First-principles data

| Formula | Symmetry | Functional | ΔE<sub>f</sub> [eV/atom] |
|---|---|---|---|
| Sr<sub>2</sub>ZrSnO<sub>6</sub> | Amm2, No. 38 | SevenNet-0+D3(BJ) (machine-learned potential) | -2.84 |